formula	case	theory	remark	result
organosilicate glass (SiCOH) with CH3/Si = 1 (Si₂₂C₂₂O₃₃H₆₆ model)	one He atom, most stable site in a single supercell, center 2.73 Å from the nearest unperturbed host atom, shortest guest–host distance d(He–H) = 2.74 Å, static	r2SCAN+rVV10	the glass is a bond-switching model	harmonic wavenumber ν̃ of the highest-frequency guest mode in a rigid glass matrix 100 cm-1; rigid-host harmonic frequency ω of guest mode 2 (in descending order of frequency) 80 cm-1; ω_harm of the guest (3rd highest mode, fixed host) 60 cm-1
a-SiCN:H with 39 at.% H (modeled as Si₃₆N₂₂C₂₈H₅₄)	one CO molecule, most stable site in a single supercell, center 2.96 Å from the nearest unperturbed host atom, shortest guest–host distance d(C–H) = 2.66 Å, static	r2SCAN+rVV10	the glass is a bond-switching model; for the intact gas, which may also react with the glass	harmonic wavenumber ν̃ of the highest-frequency guest mode in a rigid glass matrix 2170 cm-1; rigid-host harmonic frequency ω of guest mode 2 (in descending order of frequency) 140 cm-1; ω_harm of the guest (3rd highest mode, fixed host) 110 cm-1; ω_harm of the guest (4th highest mode, fixed host) 60 cm-1; ω_harm of the guest (5th highest mode, fixed host) 50 cm-1; ω_harm of the guest (6th highest mode, fixed host) 40 cm-1
amorphous SiC:H with a hydrogen content of 42 at.% (simulation cell Si₄₀C₄₄H₆₀)	one H2 molecule, at one cell's bottleneck, in a ring of 11 Si and 11 C atoms, centred 1.59 Å from the nearest atom of the undisturbed glass, closest contact H to H 1.66 Å, at the transition state	r2SCAN+rVV10	the glass is a bond-switching model	harmonic wavenumber ν̃ of the highest-frequency guest mode in a rigid glass matrix 4400 cm-1; rigid-host harmonic frequency ω of guest mode 2 (in descending order of frequency) 820 cm-1; ω_harm of the guest (3rd highest mode, fixed host) 480 cm-1; ω_harm of the guest (4th highest mode, fixed host) 410 cm-1; ω_harm of the guest (5th highest mode, fixed host) 230 cm-1
non-crystalline Si₄O₅N₂	one CH4 molecule, most stable site in a single supercell, center 2.84 Å from the nearest unperturbed host atom, shortest guest–host distance d(H–O) = 2.54 Å, static	r2SCAN+rVV10	a learned potential made the glass	ω_harm of the guest (7th highest mode, fixed host) 1340 cm-1; ω_harm of the guest (8th highest mode, fixed host) 1320 cm-1; ω_harm of the guest (9th highest mode, fixed host) 1300 cm-1; ω_harm of the guest (10th highest mode, fixed host) 360 cm-1; ω_harm of the guest (11th highest mode, fixed host) 280 cm-1; ω_harm of the guest (12th highest mode, fixed host) 270 cm-1
non-crystalline ZrO₂	one H2O molecule, most stable site in a single supercell, center 2.12 Å from the nearest unperturbed host atom, shortest guest–host distance d(H–O) = 1.31 Å, static	r2SCAN+rVV10	a learned potential made the glass; bonds of the glass change; for the intact gas, which may also react with the glass	harmonic wavenumber ν̃ of the highest-frequency guest mode in a rigid glass matrix 3370 cm-1; rigid-host harmonic frequency ω of guest mode 2 (in descending order of frequency) 1660 cm-1; ω_harm of the guest (3rd highest mode, fixed host) 1360 cm-1; ω_harm of the guest (4th highest mode, fixed host) 1330 cm-1; ω_harm of the guest (5th highest mode, fixed host) 1020 cm-1; ω_harm of the guest (6th highest mode, fixed host) 760 cm-1
amorphous SiOCN containing 11 atomic percent hydrogen (modeled as Si₄₀O₄₀N₁₈C₁₀H₁₄)	one CH4 molecule, at one cell's bottleneck, in a ring of 9 Si, 2 C, 4 N and 3 O atoms, centred 1.66 Å from the nearest atom of the undisturbed glass, closest contact H to H 1.79 Å, at the transition state	r2SCAN+rVV10	the glass is a bond-switching model	ω_harm of the guest (7th highest mode, fixed host) 1360 cm-1; ω_harm of the guest (8th highest mode, fixed host) 1330 cm-1; ω_harm of the guest (9th highest mode, fixed host) 1290 cm-1; ω_harm of the guest (10th highest mode, fixed host) 570 cm-1; ω_harm of the guest (11th highest mode, fixed host) 500 cm-1; ω_harm of the guest (12th highest mode, fixed host) 400 cm-1
normal-density amorphous SiO₂ generated by bond switching	one N2 molecule, transition state with closest guest–host pair N···O at 2.61 Å, in one cell's bottleneck, bounded by a ring of 10 Si plus 10 O and centred 2.62 Å from the nearest atom of the glass without the guest	r2SCAN+rVV10	the glass is a bond-switching model	harmonic wavenumber ν̃ of the highest-frequency guest mode in a rigid glass matrix 2490 cm-1; rigid-host harmonic frequency ω of guest mode 2 (in descending order of frequency) 260 cm-1; ω_harm of the guest (3rd highest mode, fixed host) 230 cm-1; ω_harm of the guest (4th highest mode, fixed host) 160 cm-1; ω_harm of the guest (5th highest mode, fixed host) 90 cm-1
H-free a-SiO_xC_y with 9 at.% C (cell composition Si₄₂C₁₀O₆₄)	one CO2 molecule, most stable site in a single supercell, center 2.97 Å from the nearest unperturbed host atom, shortest guest–host distance d(O–O) = 2.96 Å, static	r2SCAN+rVV10	the glass is a bond-switching model; for the intact gas, which may also react with the glass	ω_harm of the guest (7th highest mode, fixed host) 80 cm-1; ω_harm of the guest (8th highest mode, fixed host) 70 cm-1; ω_harm of the guest (9th highest mode, fixed host) 40 cm-1
porous OSG (SiCOH) with CH3/Si = 2/3 (Si₂₇C₁₈O₄₅H₅₄ cell)	one Kr atom, saddle point at a single cell's diffusion bottleneck, whose center is 2.64 Å from the closest atom of the guest-free glass, closest contact d(Kr–H) = 2.87 Å	r2SCAN+rVV10	the glass is a bond-switching model; a lower path may be missing; the top is approximate, as no saddle converged	harmonic wavenumber ν̃ of the highest-frequency guest mode in a rigid glass matrix 50 cm-1; rigid-host harmonic frequency ω of guest mode 2 (in descending order of frequency) 40 cm-1
a-SiCN:H with 21 at.% H (modeled as Si₄₆N₃₂C₂₆H₂₈)	one CO2 molecule, most stable site in a single supercell, center 2.24 Å from the nearest unperturbed host atom, shortest guest–host distance d(O–H) = 2.27 Å, static	r2SCAN+rVV10	the glass is a bond-switching model; bonds of the glass change; for the intact gas, which may also react with the glass; counted from a lower form of the glass	ω_harm of the guest (7th highest mode, fixed host) 90 cm-1; ω_harm of the guest (8th highest mode, fixed host) 80 cm-1; ω_harm of the guest (9th highest mode, fixed host) 60 cm-1
phosphosilicate glass with one P to eight Si (modelled as Si32P4O74)	one CH4 molecule, at one cell's lowest site, centred 3.07 Å from the nearest atom of the undisturbed glass, closest contact H to O 2.73 Å, at rest	r2SCAN+rVV10	the glass is a bond-switching model	harmonic wavenumber ν̃ of the highest-frequency guest mode in a rigid glass matrix 3140 cm-1; rigid-host harmonic frequency ω of guest mode 2 (in descending order of frequency) 3130 cm-1; ω_harm of the guest (3rd highest mode, fixed host) 3130 cm-1; ω_harm of the guest (4th highest mode, fixed host) 3010 cm-1; ω_harm of the guest (5th highest mode, fixed host) 1540 cm-1; ω_harm of the guest (6th highest mode, fixed host) 1540 cm-1
FSG (SiOF) with 7 at.% F (modeled as Si₃₆F₈O₆₈)	one HCl molecule, transition state at the bottleneck of one cell, ring of 11 Si and 11 O atoms, centered 2.2 Å from the nearest atom of the unperturbed glass, shortest contact H–F 2.31 Å	r2SCAN+rVV10	the glass is a bond-switching model	harmonic wavenumber ν̃ of the highest-frequency guest mode in a rigid glass matrix 2910 cm-1; rigid-host harmonic frequency ω of guest mode 2 (in descending order of frequency) 370 cm-1; ω_harm of the guest (3rd highest mode, fixed host) 250 cm-1; ω_harm of the guest (4th highest mode, fixed host) 210 cm-1; ω_harm of the guest (5th highest mode, fixed host) 140 cm-1
organosilicate glass (SiCOH) with 25% of its bridges as Si-CH₂-Si (Si₃₂C₁₆O₄₈H₃₂ model)	one H2O molecule, most stable site in a single supercell, center 2.26 Å from the nearest unperturbed host atom, shortest guest–host distance d(H–O) = 1.95 Å, static	r2SCAN+rVV10	the glass is a bond-switching model	ω_harm of the guest (7th highest mode, fixed host) 200 cm-1; ω_harm of the guest (8th highest mode, fixed host) 130 cm-1; ω_harm of the guest (9th highest mode, fixed host) 70 cm-1
amorphous MgSiO3	one H2 molecule, at one cell's lowest site, centred 2.43 Å from the nearest atom of the undisturbed glass, closest contact H to O 2.19 Å, at rest	r2SCAN+rVV10	a learned potential made the glass	harmonic wavenumber ν̃ of the highest-frequency guest mode in a rigid glass matrix 4200 cm-1; rigid-host harmonic frequency ω of guest mode 2 (in descending order of frequency) 760 cm-1; ω_harm of the guest (3rd highest mode, fixed host) 510 cm-1; ω_harm of the guest (4th highest mode, fixed host) 340 cm-1; ω_harm of the guest (5th highest mode, fixed host) 230 cm-1; ω_harm of the guest (6th highest mode, fixed host) 190 cm-1
amorphous SiBCN containing 8 atomic percent hydrogen (modeled as Si₂₈B₂₄N₅₄C₈H₁₀)	one HF molecule, saddle point at a single cell's diffusion bottleneck, whose center is 2.05 Å from the closest atom of the guest-free glass, closest contact d(H–N) = 2.08 Å	r2SCAN+rVV10	the glass is a bond-switching model; for the intact gas, which may also react with the glass; the gas reacts beyond the saddle	harmonic wavenumber ν̃ of the highest-frequency guest mode in a rigid glass matrix 3610 cm-1; rigid-host harmonic frequency ω of guest mode 2 (in descending order of frequency) 730 cm-1; ω_harm of the guest (3rd highest mode, fixed host) 300 cm-1; ω_harm of the guest (4th highest mode, fixed host) 170 cm-1; ω_harm of the guest (5th highest mode, fixed host) 90 cm-1
OSG (SiCOH) with one methyl group per three Si atoms (modeled as Si₃₀C₁₀O₅₅H₃₀)	one Xe atom, saddle point at a single cell's diffusion bottleneck, whose center is 1.46 Å from the closest atom of the guest-free glass, closest contact d(Xe–H) = 2.86 Å	r2SCAN+rVV10	the glass is a bond-switching model	harmonic wavenumber ν̃ of the highest-frequency guest mode in a rigid glass matrix 100 cm-1; rigid-host harmonic frequency ω of guest mode 2 (in descending order of frequency) 70 cm-1
amorphous carbon hydrogenated to 36 at.% H (model composition C₉₆H₅₄)	one HF molecule, at one cell's bottleneck, in a ring of 26 C atoms, centred 1.44 Å from the nearest atom of the undisturbed glass, closest contact H to C 1.64 Å, at the transition state	r2SCAN+rVV10	the glass is a bond-switching model	harmonic wavenumber ν̃ of the highest-frequency guest mode in a rigid glass matrix 3130 cm-1; rigid-host harmonic frequency ω of guest mode 2 (in descending order of frequency) 820 cm-1; ω_harm of the guest (3rd highest mode, fixed host) 610 cm-1; ω_harm of the guest (4th highest mode, fixed host) 400 cm-1; ω_harm of the guest (5th highest mode, fixed host) 240 cm-1
hydrogenated amorphous silicon, with 10% H (modelled as H12Si108)	one CO molecule, at one cell's bottleneck, in a ring of 16 Si atoms, centred 1.37 Å from the nearest atom of the undisturbed glass, closest contact C to H 1.89 Å, at the transition state	r2SCAN+rVV10	a learned potential made the glass; for the intact gas, which may also react with the glass	harmonic wavenumber ν̃ of the highest-frequency guest mode in a rigid glass matrix 2080 cm-1; rigid-host harmonic frequency ω of guest mode 2 (in descending order of frequency) 290 cm-1; ω_harm of the guest (3rd highest mode, fixed host) 220 cm-1; ω_harm of the guest (4th highest mode, fixed host) 190 cm-1; ω_harm of the guest (5th highest mode, fixed host) 160 cm-1
non-crystalline Al₂O₃	one Ne atom, most stable site in a single supercell, center 2.49 Å from the nearest unperturbed host atom, shortest guest–host distance d(Ne–Al) = 2.62 Å, static	r2SCAN+rVV10	a learned potential made the glass	harmonic wavenumber ν̃ of the highest-frequency guest mode in a rigid glass matrix 170 cm-1; rigid-host harmonic frequency ω of guest mode 2 (in descending order of frequency) 160 cm-1; ω_harm of the guest (3rd highest mode, fixed host) 120 cm-1